First-principles data

Compound, System, Method, Remark, Isotropic ¹H HFCC [MHz], Principal hyperfine parameter A_ii of ¹H (smallest in magnitude) [MHz], Principal ¹H hyperfine coupling constant of intermediate magnitude [MHz], ¹H hyperfine coupling tensor principal component (largest in magnitude) [MHz]
low-density amorphous InGaZnO4 (5.24 g/cm³), "H atom (neighbours Zn at 1.66 Å (which has 3 O), In at 1.97 Å (4 O); nearest O at 2.55 and 2.59 Å) at an O vacancy holding one H (charge 0; as H on metal; the missing O was bonded to 1 Ga and 2 Zn; nearest metals Ga at 1.7 Å, Zn at 1.8 Å, Zn at 1.8 Å, In at 3.1 Å and Zn at 3.5 Å)", LAK on r²SCAN geometries, not checked against measurements; a learned potential made the glass; it may ionize in a larger cell; this form is never the stable one in HSE06, 95, 88.0, 89.0, 108